{"compound": "YSc4GaN6", "space_group": "Pmmm", "method": "PBEsol", "computed band gap [eV]": 0.16}